DFT results

r²SCAN gives La3O4At (space group P4/mmm) (remark: doubtful) a directional harmonic mean hole mass ⟨1/m_h*⟩⁻¹ of 2.170 m₀.

mBEEF gives ε1-Cu3Ge (space group Pmmn) a reflectivity at 589 nm of 52.85 %, a n(589 nm) of 2.952, an absorption index k at 589 nm of 3.070, a n(193 nm) of 1.445 and an absorption index k at 193 nm of 2.106.

HSE gives Cs3LuF6 (space group Fm-3m) a calculated minimum direct band gap of 7.663 eV.

MACE-MPA-0 (machine-learned potential) predicts that RuTa5Ge2 (space group P-4m2) has an elastic constant C44 of 70.58 GPa, a VRH Poisson's ratio of 0.346, a longitudinal wave velocity of the polycrystalline aggregate of 4.914 km/s, a polycrystalline shear wave velocity of 2.386 km/s and a Debye temperature from elastic constants of 315.2 K.

WC predicts that Al2Co2PtFeTi2 (space group P-4m2) has a total magnetic moment per atom of 0.12 μ_B/atom.

rVV10 predicts that CO2 (space group Pnma) has a bulk modulus K of 10 GPa. As measured, CO2 (I, Pa-3) has a bulk modulus of 6.1 GPa.

r²SCAN gives NiMn2TiO6 (space group R3) (remark: without LO-TO splitting) a maximum zone-center phonon frequency (no LO-TO splitting) of 670 cm⁻¹.

PET-OMat-S (machine-learned potential) predicts that Ba5Sn (space group P4/mmm) (on the lattice of Ba5Ga) has an elastic constant C44 of 9.11 GPa, a VRH Poisson's ratio of 0.230, a longitudinal wave velocity of the polycrystalline aggregate of 2.277 km/s, a polycrystalline shear wave velocity of 1.348 km/s and a Debye temperature from elastic constants of 118.0 K.

optB88-vdW predicts that SnHf3S5Te3 (space group P3m1) has an average volume per atom of 26.2 Å3/atom.

r²SCAN gives Nb3VO10 (space group Pm) an average volume per atom of 13.6 Å3/atom.

DFT-LDA gives ZnCd5SSe5 (space group P3m1) a ΔH_f of -0.55 eV atom⁻¹.

r²SCAN gives Co2PdFe4Mn (space group Pmmm) a total magnetic moment per atom of 2.37 μ_B/atom.

DFT-LDA gives MnLi2Cl4 (space group I-42m) (under biaxial strain of +1.6% in the (001) plane) a highest spin moment of any atom of 4.159 μB, a MAE (positive for easy axis) of -0.001 meV atom⁻¹, a magnetocrystalline anisotropy constant K (K > 0 for an easy axis) of -0.006 MJ/m³, an orbital part of the moment on the most strongly magnetic element of 0.007 μB, an E_strain of 0.170 meV atom⁻¹ and an average of the two in-plane principal stresses (tension taken as positive) of 0.178 GPa.

r²SCAN gives ordered Mg1.5Hg0.5Ag (space group P4/mmm) a ΔH_f of -0.22 eV atom⁻¹.

PBEsol+DMFT predicts that CrGeAl2 (space group I4/mmm) (at 10 GPa) has a largest lasting magnetic moment of any d shell in the paramagnetic regime of 1.467 μB and a largest equal-time local magnetic moment of any d shell of 2.327 μB.

PBEsol+DMFT gives Co5Cr (space group Cmmm) a largest lasting magnetic moment of any d shell in the paramagnetic regime of 0.429 μB, a largest equal-time local magnetic moment of any d shell of 2.102 μB and a QP mass enhancement of 1.701.